Computed values

formula	space group	system	theory	remark	result
one Ga atom on suspended single-layer 1H-WS₂ with two adjacent S2 double vacancies, each an empty column	-	where it lands, in a periodic sheet of 77 atoms	r2SCAN+rVV10	-	energy of the highest occupied state referenced to the atom-side vacuum level -5.34 eV; bottom empty electronic level, measured from the vacuum level on the side where the atom sits -4.87 eV
amorphous indium gallium zinc oxide with an atomic ratio of In:Ga:Zn = 3:2:1	-	Ga atom (neighbours O at 1.79, 1.80, 1.83 and 1.95 Å; nearest metal In at 3.02 Å; 2.36 Å from the defect) at interstitial H (charge +1; as a hydroxyl; nearest metals Ga at 2.4 Å, In at 2.5 Å, In at 2.8 Å, In at 2.9 Å and In at 3.0 Å)	r2SCAN meta-GGA	not checked against measurements; a learned potential made the glass; without the cell's charged background, about 0.2 eV higher per unit of positive charge; with the core hole its sign may differ	initial-state contribution to the Ga 1s binding energy shift from the average over Ga atoms in the defect-free film 0.22 eV; initial-state gallium 1s core-electron binding energy minus that of the same atom without the defect 0.49 eV
cubic TiSrO₃	Pm3̄m	cadmium at the strontium position (Cd_Sr)	r2SCAN with HSE06 band edges	-	minimum stable charge state 0.00 e
non-crystalline In-Ga oxide of metal composition In:Ga = 1:1	-	In atom (bonded to 5 O; 3.81 Å from the defect) at an O vacancy (charge +2; the missing O was bonded to 3 Ga; nearest metals Ga at 2.2 Å, Ga at 2.2 Å, Ga at 2.8 Å, Ga at 2.9 Å and Ga at 3.5 Å)	LAK on r2SCAN geometries	such values missed their lab check, which had only other elements; a learned potential made the glass; the sign means little, as η is near 1	quadrupole coupling constant C_Q of ¹¹⁵In 225 MHz